Simulation summary

W (110), bare, reaction [C2H5S]* + MoCl5 → Cl* + [C2H5S]MoCl4 at a full inhibitor layer of ethanethiol (bound by EtSH → C2H5S* + ½ H2; 6.1 per nm²), 1.48 nm² supercell; rev-vdW-DF2//r²SCAN+rVV10 (remark: not checked against measurements; the adsorbed precursor is ionized, so this holds only at about one per cell); energy barrier with respect to the adsorbed state 2.20 eV
β-Si3N4(0001) with 6.0 OH and 6.0 NH per nm², carrying the product of Ru(dmbd)(CO)3 → Ru(dmbd)(CO)2* + CO, reaction Ru(dmbd)(CO)2* + H2 → Ru(dmbd)(CO)2(H2) (which leaves the surface), 1.50 nm² cell; r²SCAN+rVV10 (remark: not checked against measurements; the saddle may be that of another motion; the slab has a lower form); energy barrier with respect to the adsorbed state 0.47 eV; energy of the transition state with respect to the separated reactants 0.40 eV
α-cristobalite SiO2(101) surface with 4.9 single silanols/nm², etch step (*O)3Si(OCH3) + HF(g) + H2O(g) → (*O)3SiF + CH3OH(g) + H2O(g) (HF replacing OCH3, with H2O as the proton's relay), 1.63 nm² surface cell; RPBE//r²SCAN+rVV10 (remark: r2SCAN+rVV10 missed its lab check on barriers); reaction barrier measured from the adsorbed initial state 1.63 eV; energy of the transition state with respect to the infinitely separated reactants 0.77 eV; energy barrier for the back reaction from the adsorbed product complex 1.53 eV; effective activation energy Ea,eff (largest rise from any state to any subsequent state, desorption included) 1.63 eV
bare Ag(111), reaction SiMe3(NMe2) → SiMe3* + NMe2* (dissociative adsorption), 1.15 nm² cell; rev-vdW-DF2//r²SCAN+rVV10 (remark: r2SCAN+rVV10 missed its lab check on barriers); activation energy with respect to the adsorbed reactant 2.26 eV; ETS − E(separated reactants) 1.63 eV; reverse activation energy 0.78 eV; energetic span δE, max(Ej − Ei) with state j after state i 2.26 eV
a-SiOCN (11 at.% H, Si40O40N18C10H14 supercell), reaction Si-N + H2 → Si-H + H-N of one molecule with one Si-N bond, bond with min. ETS among those tested; r²SCAN+rVV10 (remark: barely checked against measurements; the glass is a bond-switching model; probably about 0.2 eV too low, to judge by coupled cluster on molecules); energy barrier relative to the most stable pre-reaction complex at the bond 1.89 eV
adsorbate-free Si(100)-p(2×2), buckled dimers, etch step (*Si)2(*SiF)SiF → the surface without it + SiF2(g) (SiF2 leaving, with its neighbour's F; once the site has reacted with 1 F2), 1.18 nm² surface cell; rev-vdW-DF2//r²SCAN+rVV10 (remark: r2SCAN+rVV10 missed its lab check on barriers; for the first to leave a perfect terrace; it's only for a move to another site; its electronic state is in doubt; the saddle may be that of another motion); kinetic barrier 3.45 eV; reverse activation energy from an intermediate 1.97 eV
hydroxylated m-HfO2(001) with 7.6 bridging OH groups per nm², reaction O-H* + O-Hf(NEtMe)3* → (O)2Hf(NEtMe)2* + HNEtMe (later ligand exchange; following O-H* + Hf(NEtMe)4 → O-Hf(NEtMe)3* + HNEtMe; the grafted Hf is bonded to two O and one OH of the surface), 1.06 nm² surface cell; rev-vdW-DF2//r²SCAN+rVV10 (remark: r2SCAN+rVV10 missed its lab check on barriers); ΔE‡ 0.41 eV; reverse barrier height with respect to the products in their adsorbed state 1.16 eV; Ea,overall incl. desorption (largest energy increase from any state to a later one) 1.10 eV
hexagonal wurtzite ZnO(0001) surface hydroxylated with 5.6 bridge-bonded OH per nm², reaction O-H* + In(NMe2)3 → O-In(NMe2)2* + HNMe2 (first ligand exchange), 1.08 nm² surface cell; rev-vdW-DF2//r²SCAN+rVV10 (remark: r2SCAN+rVV10 missed its lab check on barriers; the polar slab has an unscreened field); activation energy with respect to the adsorbed reactant 0.34 eV; ETS − E(separated reactants) -2.23 eV; reverse barrier height with respect to the products in their adsorbed state 0.41 eV; Ea,overall incl. desorption (largest energy increase from any state to a later one) 0.53 eV
Cl-passivated Si(001)-(2×1), reaction PH3(g) + Cl* → PH2* + HCl(g) (exchange with a surface group; the two bonds swap partners) at a surface Ge atom next to Ge, 2.36 nm² surface cell; rev-vdW-DF2//r²SCAN+rVV10 (remark: not checked against measurements); activation energy with respect to the adsorbed reactant 0.67 eV; ETS − E(separated reactants) 0.54 eV; reverse activation energy from an intermediate 0.22 eV
H-saturated 4H-SiC(0001), reaction CH3(g) + H* → CH4(g) (abstraction by a radical) at a surface Si atom, 0.98 nm² surface cell; HSE06-D3(BJ)//r²SCAN+rVV10 (remark: r2SCAN+rVV10 missed its lab check on barriers); activation energy with respect to the adsorbed reactant 0.12 eV; ETS − E(separated reactants) 0.00 eV; reverse barrier height with respect to the products in their adsorbed state 0.93 eV; Ea,overall incl. desorption (largest energy increase from any state to a later one) 0.13 eV
H-precovered Si0.75Ge0.25(001)-(2×1), reaction site excepted, reaction Cl* + H* → HCl(g) (recombinative desorption) at the two atoms of one dimer (Si-Cl and Si-H), 2.41 nm² surface cell; rev-vdW-DF2//r²SCAN+rVV10 (remark: r2SCAN+rVV10 missed its lab check on barriers; no saddle was found; one random arrangement of the alloy); ΔE‡ 2.77 eV
otherwise H-covered Ge(110), reaction SiH2Cl2(g) → SiH2Cl* + Cl* (dissociative adsorption) at two bonded surface atoms (bare Ge and bare Ge), 1.36 nm² cell; HSE06-D3(BJ)//r²SCAN+rVV10 with a ωB97M-V cluster correction (remark: r2SCAN+rVV10 missed its lab check on barriers); activation energy with respect to the adsorbed reactant 0.53 eV; ETS − E(separated reactants) 0.05 eV; reverse activation energy 1.75 eV; energetic span δE, max(Ej − Ei) with state j after state i 0.53 eV
Ru (0001), bare, reaction MoCl5 → MoCl4* + Cl* at a full inhibitor layer of acetic acid (bound by AcOH → C2H3O2* + ½ H2; 7.6 per nm²), 1.57 nm² supercell; r²SCAN+rVV10 (remark: not checked against measurements; the adsorbed precursor is ionized, so this holds only at about one per cell; the inhibitors move aside, over an unknown barrier); energy barrier with respect to the adsorbed state 2.22 eV
α-AlF3(01-12) at its fivefold-coordinated site, ligand transfer F* + SiCl2(CH3)2 → Cl* + SiFCl(CH3)2, which hands Cl to a top Al atom (originally bonded to 5 F), 1.92 nm² surface cell; RPBE//r²SCAN+rVV10 (remark: r2SCAN+rVV10 missed its lab check on barriers); reaction barrier with respect to the adsorbed reactant 0.54 eV; ETS − E_separated reactants 0.64 eV; energy barrier of the back reaction from the adsorbed products 0.20 eV
TiN(100) (clean surface), reaction C5H13O2Si* → C3H7* + C2H6O2Si* at a full inhibitor layer of trimethoxy(propyl)silane (bound by Si(nPr)(OMe)3 → SiC5H13O2* + CH3O*; 1.7 per nm²), 1.78 nm² supercell; rev-vdW-DF2//r²SCAN+rVV10 (remark: r2SCAN+rVV10 missed its lab check on layers' densities and losses; an unconfirmed saddle; the saddle may be that of another motion); energy barrier to reaction 1.56 eV
amorphous Ta2O5 with 4.7 OH per nm², reaction C4H12NOSi* + H* → C4H13NOSi at a full inhibitor layer of bis(dimethylamino)dimethylsilane (bound by SiMe2(NMe2)2 + H* → SiC4H12N* + C2H7N; 3.1 per nm²), 1.27 nm² cell; rev-vdW-DF2//r²SCAN+rVV10 (remark: r2SCAN+rVV10 missed its lab check on layers' densities and losses; one patch of a glass that a learned potential made; the slab has a lower form); energy barrier to reaction 0.58 eV; reaction energy with products adsorbed 0.57 eV; reaction energy with products at infinite separation 1.91 eV; desorption energy of the gaseous by-product 1.34 eV
a-Si2N2O (NH2: 1.7 nm⁻², OH: 3.4 nm⁻², NH: 3.4 nm⁻²), reaction Ru(tmm)(CO)3 → RuC7H6O3* (in which the surface's Si-N bond parts; Ru(tmm)(CO)3 = tricarbonyl(trimethylenemethane)ruthenium), 1.18 nm² supercell; HSE06-D3(BJ)//r²SCAN+rVV10 (remark: r2SCAN+rVV10 missed its lab check on barriers; its edge-sharing tetrahedra may be unusually reactive; one patch of a glass that a learned potential made; the slab has a lower form); energy barrier with respect to the adsorbed state 2.24 eV; energy of the transition state with respect to the separated reactants 1.45 eV
amorphous TiO2 with 4.1 OH per nm², reaction Mo(MeCp)(CO)2(NO) → Mo(CO)2(NO)* + MeCp* (Mo(MeCp)(CO)2(NO) = dicarbonyl(methylcyclopentadienyl)(nitrosyl)molybdenum), 1.46 nm² cell; r²SCAN+rVV10 (remark: this method missed its lab check on barriers; a lower path may exist; one patch of a glass that a learned potential made; the saddle may be that of another motion); energy barrier with respect to the adsorbed state 1.86 eV; energy of the transition state with respect to the separated reactants 0.85 eV
bare Mo(110), reaction MoF6 → MoF4* + F* + F* (in which further bonds part too), 1.12 nm² cell; rev-vdW-DF2//r²SCAN+rVV10 (remark: r2SCAN+rVV10 missed its lab check on barriers); energy barrier with respect to the adsorbed state 0.04 eV; energy of the transition state with respect to the separated reactants -2.55 eV
Cu (111), bare, reaction MoCp2H2 → MoH2(C5H5)* + C5H5* (MoCp2H2 = bis(cyclopentadienyl)dihydridomolybdenum), 0.88 nm² supercell; RPBE//r²SCAN+rVV10 (remark: r2SCAN+rVV10 missed its lab check on barriers; a higher saddle may lie on the way; the saddle covers only part of the step); energy barrier with respect to the adsorbed state 1.57 eV; energy of the transition state with respect to the separated reactants 1.95 eV
non-crystalline Al2O3 with 7.2 surface OH groups per square nanometer, reaction O-H* + acetone → O-(acetone·H)*, 1.11 nm² supercell; rev-vdW-DF2//r²SCAN+rVV10 (remark: r2SCAN+rVV10 missed its lab check on barriers; includes a surface proton's move; one patch of a glass that a learned potential made; the slab has a lower form); energy barrier with respect to the adsorbed state 1.11 eV
AlN(0001) with every outermost Al atom capped by NH2 or NH3 in a 3:1 ratio, after MoO2Cl2 reacts at N-H* to give N-MoO2Cl* and HCl, reaction MoO2Cl* + H2 → MoHOCl(OH)*, 1.00 nm² supercell; rev-vdW-DF2//r²SCAN+rVV10 (remark: not checked against measurements; the polar slab has an unscreened field; the precursor's own reaction is doubtful; the reference surface relaxed to a lower form); energy barrier with respect to the adsorbed state 1.66 eV; energy of the transition state with respect to the separated reactants 1.56 eV; energy change of reaction from isolated reactants to adsorbed products 0.83 eV
a-SiBCN (8 at.% H, Si28B24N54C8H10 supercell), reaction Si-C + NH3 → Si-NH2 + H-C of one molecule with one Si-C bond, bond with min. ETS among those tested; r²SCAN+rVV10 (remark: barely checked against measurements; the glass is a bond-switching model; this glass's gap and easiest reactions may be those of defects; probably about 0.2 eV too low, to judge by coupled cluster on molecules; the attacked bond doesn't fully break); energy barrier relative to the most stable pre-reaction complex at the bond 1.42 eV
clean 2×1-reconstructed Si(001) surface with one Sn impurity just beneath the reaction site, reaction AsH3(g) → AsH2* + H* (dissociative adsorption) at the two atoms of one dimer (bare Si and bare Si), 2.36 nm² surface cell; RPBE//r²SCAN+rVV10 (remark: r2SCAN+rVV10 missed its lab check on barriers; the adsorbed state is at another site); activation energy with respect to the adsorbed reactant 0.55 eV